Within r2SCAN meta-GGA, monoclinic BrCl3KPdRb (space group Pm) (remark: doubtful) is found to have an orientationally averaged effective hole mass (harmonic average) of 3.730 m₀.
trigonal Ba2Cl2S (space group P-3m1) was studied in optB88-vdW (remark: doubtful), where its orientationally averaged effective hole mass (harmonic average) equals 2.952 m₀.
Within r²SCAN+D3(BJ), monoclinic BBaO3Rb (space group C2/m) (remark: doubtful) is found to have an orientationally averaged effective hole mass (harmonic average) of 3.836 m₀.
Within DFT (PBEsol), tetragonal AcBLi2S4 (space group I-42m) is found to have an orientationally averaged effective hole mass (harmonic average) of 0.733 m₀, an isotropic shear modulus μ (Hill approximation) of 35.01 GPa, a polycrystalline Young's modulus (Hill) of 89.57 GPa, an elastic tensor component C11 of 120.1 GPa, an elastic tensor component C12 of 43.41 GPa and an elastic tensor component C13 of 47.26 GPa.
tetragonal As2In5P2Sb (space group I-4m2) was studied in TASK, where its orientationally averaged effective hole mass (harmonic average) equals 0.125 m₀.
tetragonal GePt4Si3Ti4 (space group I-42m) was studied in OFR2, where its orientationally averaged effective hole mass (harmonic average) equals 0.713 m₀.
orthorhombic AlAsGa3Sb3 (space group Pmm2) was studied in TPSS (remark: doubtful: the gap is so narrow that the bands may be inverted), where its orientationally averaged effective hole mass (harmonic average) equals 0.059 m₀.
monoclinic Cu2GaInO4 (space group C2/m) was studied in DFT (PBEsol) (remark: doubtful), where its orientationally averaged effective hole mass (harmonic average) equals 2.820 m₀.
SrGeS2 (space group R-3m) was studied in DFT-LDA, where its orientationally averaged effective hole mass (harmonic average) equals 0.405 m₀.
LuScS2BrCl (space group Pmm2) was studied in DFT-LDA (remark: doubtful), where its orientationally averaged effective hole mass (harmonic average) equals 0.551 m₀.
Within DFT (PBEsol), tetragonal CdLiNaO4Ti (space group I-4) is found to have an orientationally averaged effective hole mass (harmonic average) of 2.728 m₀, an isotropic shear modulus μ (Hill approximation) of 23.69 GPa, a polycrystalline Young's modulus (Hill) of 63.56 GPa, an elastic tensor component C11 of 107.5 GPa, an elastic tensor component C12 of 52.35 GPa and an elastic tensor component C13 of 60.74 GPa.
Within rVV10, NaAlP2Se4S2 (space group P1) is found to have an orientationally averaged effective hole mass (harmonic average) of 1.016 m₀, an isotropic shear modulus μ (Hill approximation) of 14.41 GPa, a polycrystalline Young's modulus (Hill) of 36.73 GPa, a highest Γ-point phonon frequency of the simulation cell of 494.6 cm-1, a mixing enthalpy with respect to C2 NaAlP2Se6 and C2 NaAlP2S6 of 6.025 meV per atom and an isotropic Poisson ratio (VRH) of 0.274.
triclinic In2S2Se2Zn (space group P1) was studied in PBEsol+D3, where its orientationally averaged effective hole mass (harmonic average) equals 0.271 m₀.
Within PBEsol+D3, monoclinic CN4Si3 (space group Pm) is found to have an orientationally averaged effective hole mass (harmonic average) of 0.564 m₀.
Within DFT-LDA, Cs2SnP2 (space group Ibam) is found to have an orientationally averaged effective hole mass (harmonic average) of 0.885 m₀.
Within DFT (PBEsol), NaNCO (space group R3m) (at 7.5 GPa) is found to have an orientationally averaged effective hole mass (harmonic average) of 1.908 m₀.
HfZr2Ru3Fe3Si3 (space group Imm2) was studied in r²SCAN+rVV10, where its orientationally averaged effective hole mass (harmonic average) equals 0.274 m₀ and its mixing enthalpy with respect to F-43m ZrRuFeSi and F-43m HfRuFeSi equals -0.023 meV per atom.
monoclinic Ba3Br4SrTe2 (space group Pm) was studied in GLLB-SC, where its orientationally averaged effective hole mass (harmonic average) equals 1.026 m₀.
Within r2SCAN meta-GGA, Mn3ZnS2Te2 (space group Pm) is found to have an orientationally averaged effective hole mass (harmonic average) of 0.909 m₀ and a largest local magnetic moment (spin contribution) of 4.387 μB.
CsO4I (space group I41/amd) was studied in r2SCAN meta-GGA, where its orientationally averaged effective hole mass (harmonic average) equals 4.361 m₀ and its highest Γ-point phonon frequency of the simulation cell equals 869.9 cm-1.
Within DFT (PBEsol), rhombohedral CsIrSe2 (space group R-3m) is found to have an orientationally averaged effective hole mass (harmonic average) of 0.621 m₀, an isotropic shear modulus μ (Hill approximation) of 35.77 GPa, a polycrystalline Young's modulus (Hill) of 90.36 GPa, an elastic tensor component C11 of 143.2 GPa and an elastic tensor component C12 of 42.07 GPa.
KRbCa2AsSb (space group P4mm) was studied in DFT-LDA (remark: doubtful), where its orientationally averaged effective hole mass (harmonic average) equals 1.251 m₀.
Al2B4N5As (space group R3) was studied in DFT (PBEsol), where its orientationally averaged effective hole mass (harmonic average) equals 1.192 m₀, its isotropic shear modulus μ (Hill approximation) equals 118.6 GPa, its polycrystalline Young's modulus (Hill) equals 297.4 GPa, its elastic tensor component C11 equals 477.4 GPa and its elastic tensor component C12 equals 136.0 GPa.
Within DFT (PBEsol), Rb2MnCl4Br2 (space group I4/mmm) (remark: doubtful) is found to have an orientationally averaged effective hole mass (harmonic average) of 1.232 m₀.